{"compound": "non-crystalline HfO2 with 6.7 surface OH groups per square nanometer", "system": "reaction acetone → acetone* (bound by its C and its O), 1.19 nm² slab cell, gas phase at 10 Pa", "method": "transition-state theory on HSE06-D3(BJ)//r2SCAN+rVV10", "remark": "r2SCAN+rVV10 missed its lab check on sticking probabilities; one patch of a glass that a learned potential made; with estimated vibrations", "log10 of the forward rate constant from the adsorbed state (s⁻¹) at 250 °C": 6.1}